First-principles data

At the r2SCAN+rVV10 level, the (33-1) face of K3GdBr6 (C2) shows a surface energy σ of 0.22 J m-2. At the r2SCAN+rVV10 level, the (101) face of VS3 (P2_1/m) shows a surface energy σ of 0.39 J m-2. According to r2SCAN+rVV10, the (001) face of Ag2HgSiSeS3 (Cm) (remark: may be polar) has a surface energy σ of 1.05 J m-2. According to DFT-r2SCAN, the (111) face of La3GaC (Pm-3m) has a surface energy σ of 0.86 J m-2.